First-principles data

## PuMgRbSe3 (space group Cmcm)
HSE results
calculated E_g: 2.73 eV

## ZnCaSrP2 (space group Cmc21)
HSE results
calculated E_g: 1.00 eV

## cubic monocalcium silicate perovskite (space group Pm-3m)
HSE results
calculated E_g: 5.85 eV

## MoCrSr4O8 (space group C2/m)
HSE results
calculated E_g: 1.76 eV

## CaSrF2 (space group R-3m)
HSE results
calculated E_g: 0.00 eV

## Sn2PbRb2S4 (space group C2/m)
r2SCAN+rVV10 results
calculated E_g: 1.04 eV

## Be4TeO7 (space group F-43m)
HSE results
calculated E_g: 3.53 eV

## FrK2At3 (space group P-3m1)
HSE results
calculated E_g: 3.77 eV

## Pa3LiNa4Te8 (space group R-3m)
HSE results
calculated E_g: 0.00 eV

## Sr3CrB3O9 (space group R-3)
HSE results
calculated E_g: 4.87 eV

## MoGaO4 (space group I41md)
GW (G₀W₀@r2SCAN) results
calculated E_g: 1.90 eV

## C14H12BBrF4O2 (space group P-1)
r2SCAN+rVV10 results
calculated E_g: 3.95 eV

## Ge(SO3)2 (space group P21/c)
HSE results
calculated E_g: 5.07 eV

## phosphoryl nitride (space group P1)
HSE results
calculated E_g: 6.67 eV

## Na4SrHg3F12 (space group Im-3)
HSE results
calculated E_g: 3.96 eV

## Bi2AuAgRb4 (space group C2/m)
HSE results
calculated E_g: 1.45 eV

## TiAlKO4 (space group P31c)
HSE results
calculated E_g: 6.01 eV

## Ag5Mg (space group C2/m)
r²SCAN results
calculated E_g: 0.00 eV

## FeSr2O4 (space group I4/mmm)
HSE results
calculated E_g: 0.00 eV

## AgAu12In6 (space group P-1)
r²SCAN results
calculated E_g: 0.00 eV

## CuRh4Zr5 (space group P4/mmm)
r²SCAN results
calculated E_g: 0.00 eV

## C13H14ClN (space group P21)
r2SCAN+rVV10 results
calculated E_g: 2.93 eV

## CuHgPu2O8 (space group P2/m)
r2SCAN+U results
calculated E_g: 0.92 eV

## TiGe2F8 (space group C2/m)
HSE results
calculated E_g: 3.82 eV